transition-state theory on r2SCAN+rVV10 gives one NO molecule in a-C:H (36 at.% H, C96H54) (at the migration bottleneck of one glass model, centred 1.56 Å from the nearest atom before gas insertion, tightest contact 1.91 Å from guest N to host H) (remark: not checked against measurements; the glass is a bond-switching model; the search can miss sites where the gas takes an electron or reacts; may hold only below about 10^5 Pa; the gas reacts beyond the saddle; uncertain by an order of magnitude or more; a real film may be far more permeable) a log10 permeability coefficient (mol m⁻¹ s⁻¹ Pa⁻¹) for that cell at 25 °C, dilute gas of -36.9.

r2SCAN gives zinc blende GaN with Ca on 4.17% of the cation sites and Zr on 4.17% of the cation sites (stress-free, one quasi-random Ga44Ca2Zr2N48 cell) (remark: not checked against measurements) an a-axis lattice parameter of 4.550 Å.

scalar-relativistic r2SCAN predicts that an isolated neutral S–Lu atom pair (spin-polarized (unrestricted), lowest state found) has a net unpaired electron count at an internuclear distance of 1.3 Å of 1, a net unpaired electron count at an internuclear distance of 1.4 Å of 1, a net unpaired electron count at an internuclear distance of 1.5 Å of 1, a net unpaired electron count at an internuclear distance of 1.6 Å of 1, a net unpaired electron count at an internuclear distance of 1.8 Å of 1 and a net unpaired electron count at an internuclear distance of 2 Å of 1.

r2SCAN + Landauer transport predicts that bcc Mo Σ23 asymmetric GB (40.5°, (5 -14 3)/(-5 -13 6)) with an interstitial O atom (86 sites prescreened with a machine-learned potential, this one at rank 73 from the most stable, 0.66 solute atoms per square nanometre) (remark: this method missed its lab check on pure metals' clean boundaries; it moved off that site as it relaxed) has a ΔRA relative to the clean boundary of 0.081 fΩ m², a Sharvin-corrected specific resistance of 1.01 fΩ m², an average reflection probability R for electrons incident from the (5 -14 3) grain of 55.5 %, an average reflection probability R for electrons incident from the (-5 -13 6) grain of 54.8 % and a G/A (Landauer) of 0.5465 ×10¹⁵ S/m².

PBEsol ΔSCF on r2SCAN+rVV10 geometries gives an S atom (bonded to 4 F, and to 2 Rh of the surface) of intact adsorbed SF4 on bare (111)-oriented rhodium surface (surface coverage 1.01 nm⁻²) (remark: not checked against measurements) a ΔE_B(S 2p3/2) relative to S bound to 4 F in SF4(g), with the adsorbate-free work function φ added to the Fermi-referenced E_B of -5.13 eV.

HSE06 on r2SCAN geometries predicts that Sn-substituted InAs (F-43m, 3.12% Sn occupancy on the In site, 5.6×10²⁰ cm⁻³) (periodically repeated neutral impurity, at the pure host's r2SCAN+rVV10 lattice constants, SOC not included) (remark: not checked against measurements) has a M_rms·V_cell for dopant scattering of electrons (q = 0.90 Å⁻¹, states 1.27 eV from E_c) of 160 eV Å³.

r2SCAN gives Ca migration by the interstitial mechanism in monoclinic ZrO2 [P21/c] (path: the lowest for long-range travel within one plane, charge +2) (remark: a rival form or path lies close; not checked against measurements) a minimum eigenvalue of ΔP_ij = P_ij(saddle) − ⟨P_ij(ground state)⟩, averaged over orientations, P being the elastic dipole tensor (positive for expansion) of 3.8 eV, an intermediate principal value of the saddle-point elastic dipole tensor relative to the orientation-averaged ground state (positive = expansive) of 5.1 eV and a ΔP_max, largest principal elastic dipole of the transition state after subtracting the orientation-averaged ground-state dipole (positive for dilatation of the crystal) of 12.0 eV.

HSE06 predicts that a nitrogen-on-selenium substitution in 2H-molybdenum(IV) selenide (atoms exchanged with reservoirs of the pure elements) (remark: not checked against measurements) has a formation energy with the Fermi level at midgap of 1.61 eV, a most stable charge state with the Fermi level at midgap of -1 e, an E_f(q = 0, E_F = E_VBM) of 1.85 eV and an E_f(q = -1, E_F = E_VBM) of 2.32 eV.